DFT results

Within r²SCAN+rVV10, amorphous germanium-arsenic-selenium (42 at.% Ge, 28 at.% As and 30 at.% Se) (remark: a learned potential made the glass) is found to have a mass density ρm of 4.88 g/cc.